Simulation summary

compound & symmetry & method & result \\
\hline
MgFe2PdO6 & #146 & r2SCAN+U & Mg RMS displacement per axis at 0 K 0.049 Å; Fe RMS displacement per axis at 0 K 0.038 Å; Pd RMS displacement per axis at 0 K 0.028 Å; O RMS displacement per axis at 0 K 0.052 Å \\
ZnNiFe4O8 & #160 & r2SCAN+U & Zn RMS displacement per axis at 0 K 0.040 Å; Ni RMS displacement per axis at 0 K 0.042 Å; Fe RMS displacement per axis at 0 K 0.039 Å; O RMS displacement per axis at 0 K 0.053 Å \\
SrNi(SO4)2 & #148 & r2SCAN+U & Sr RMS displacement per axis at 0 K 0.046 Å; Ni RMS displacement per axis at 0 K 0.041 Å; S RMS displacement per axis at 0 K 0.040 Å; O RMS displacement per axis at 0 K 0.059 Å \\
ZnFe(CO3)2 & #2 & r2SCAN+U & Zn RMS displacement per axis at 0 K 0.043 Å; Fe RMS displacement per axis at 0 K 0.042 Å; C RMS displacement per axis at 0 K 0.049 Å; O RMS displacement per axis at 0 K 0.057 Å \\
SrAlB3O7 & #67 & r²SCAN & Sr RMS displacement per axis at 0 K 0.038 Å; Al RMS displacement per axis at 0 K 0.043 Å; B RMS displacement per axis at 0 K 0.048 Å; O RMS displacement per axis at 0 K 0.048 Å \\
ScInTe3 & #36 & r2SCAN+rVV10 & Sc RMS displacement per axis at 0 K 0.052 Å; In RMS displacement per axis at 0 K 0.045 Å; Te RMS displacement per axis at 0 K 0.042 Å \\
MnSiO3 (manganese metasilicate) & #60 & r2SCAN+U & Mn RMS displacement per axis at 0 K 0.046 Å; Si RMS displacement per axis at 0 K 0.042 Å; O RMS displacement per axis at 0 K 0.059 Å \\
ZnFeSi2O6 & C2/c & r2SCAN+U & Zn RMS displacement per axis at 0 K 0.044 Å; Fe RMS displacement per axis at 0 K 0.043 Å; Si RMS displacement per axis at 0 K 0.041 Å; O RMS displacement per axis at 0 K 0.056 Å \\
Ba2ZnSe3 & #62 & r2SCAN+rVV10 & Ba RMS displacement per axis at 0 K 0.040 Å; Zn RMS displacement per axis at 0 K 0.048 Å; Se RMS displacement per axis at 0 K 0.045 Å \\
CaMnO2 & #59 & r2SCAN+U & Ca RMS displacement per axis at 0 K 0.044 Å; Mn RMS displacement per axis at 0 K 0.045 Å; O RMS displacement per axis at 0 K 0.058 Å \\
Cu6GeWS8 & #186 & r²SCAN & Cu RMS displacement per axis at 0 K 0.050 Å; Ge RMS displacement per axis at 0 K 0.040 Å; W RMS displacement per axis at 0 K 0.031 Å; S RMS displacement per axis at 0 K 0.049 Å \\
Sc2Hf3N4 & #164 & r²SCAN & Sc RMS displacement per axis at 0 K 0.038 Å; Hf RMS displacement per axis at 0 K 0.027 Å; N RMS displacement per axis at 0 K 0.051 Å \\
B20 RhSn & - & r²SCAN & Rh RMS displacement per axis at 0 K 0.037 Å; Sn RMS displacement per axis at 0 K 0.034 Å \\
Ba3Hf2MoO9 & #12 & r2SCAN+U & Ba RMS displacement per axis at 0 K 0.036 Å; Hf RMS displacement per axis at 0 K 0.026 Å; Mo RMS displacement per axis at 0 K 0.029 Å; O RMS displacement per axis at 0 K 0.059 Å \\
Cu2HgSiTeS3 & #8 & r²SCAN & Cu RMS displacement per axis at 0 K 0.055 Å; Hg RMS displacement per axis at 0 K 0.046 Å; Si RMS displacement per axis at 0 K 0.049 Å; Te RMS displacement per axis at 0 K 0.038 Å; S RMS displacement per axis at 0 K 0.051 Å \\
Fr2TcF6 & #164 & r²SCAN & Fr RMS displacement per axis at 0 K 0.042 Å; Tc RMS displacement per axis at 0 K 0.041 Å; F RMS displacement per axis at 0 K 0.073 Å \\